First-principles data

## LaMnSiN (P4/nmm), spins alternating (110) planes
HSE12 results
DOS near EF (about ±0.4 eV): 0.171 states/eV per atom
largest atomic spin magnetic moment: 3.369 μB

## NbSiSe (P4/nmm)
HSE06+D3(BJ) results
computed Eg: 0.00 eV

## Cs₂Ca₂PAs (P4mm)
LAK results
electron effective mass: 0.57 m0

## Nb₆AlGa (Pm3̄), same cell size and shape as Nb₆AlSn
DFT-r2SCAN results
DOS near EF (about ±0.2 eV): 1.426 states/eV per atom